Computed values

compound & system & method & remark & ¹⁷O quadrupole coupling C_Q (eQV_zz/h) [MHz] \\
\hline
low-density a-InGaZnO$_4$ (ρ = 5.24 g/cm³) & O atom (bonded to 1 In, 1 Ga and 1 Zn at 1.85 to 2.21 Å), defect-free, quenched sample 1 & LAK on r2SCAN geometries & such values missed their lab check; a learned potential made the glass & 4.39 \\
amorphous oxide of Ga and Zn in the atomic ratio 2:1 & O atom (bonded to 2 Ga and 1 Zn at 1.81 to 1.93 Å), defect-free, quenched sample 1 & LAK on r2SCAN geometries & such values missed their lab check; a learned potential made the glass & 4.90 \\